Compound & Space group & Functional & Remark & Mean distance between the gold site and the 2 closest atoms [Å] \\
\hline
AuMnO2 & C2/m & r2SCAN meta-GGA & not the ground state & 2.057 \\